Calculated properties

Calculations on the recoil ejection of O from the surface of (110)-oriented tungsten with 7.1 × 10¹⁴ oxygen atoms/cm² added to its bare surface (single trajectory, topmost O bonded to 3 W atoms of the slab and given 7.773 eV of kinetic energy along the outward normal, 0.85 nm² supercell, T = 0 K) with r²SCAN molecular dynamics yield a perpendicular kinetic energy E_⊥ of O at 5.77 fs of 6.04 eV, a perpendicular kinetic energy E_⊥ of O at 12.93 fs of 3.16 eV, a perpendicular kinetic energy E_⊥ of O at 23.18 fs of 1.58 eV, a perpendicular kinetic energy E_⊥ of O at 34.53 fs of 0.96 eV and a perpendicular kinetic energy E_⊥ of O at 51.78 fs of 0.59 eV. With r²SCAN, we obtain for a Zn atom (bonded to 4 O; 3.44 Å from the defect) at an O vacancy (charge +2; the missing O was bonded to 2 Ga and 1 Zn; nearest metals Ga at 2.1 Å, Zn at 2.2 Å, Ga at 2.6 Å, Zn at 3.0 Å and In at 3.2 Å) in InGaZnO4 (amorphous) (remark: not checked against measurements; a learned potential made the glass; without the cell's charged background, about 0.2 eV higher per unit of positive charge; with the core hole its sign may differ) an initial-state zinc 1s core-electron binding energy minus its mean value in the film without defects of 0.13 eV and a change in the atom's initial-state Zn 1s binding energy on introducing the defect of 0.10 eV.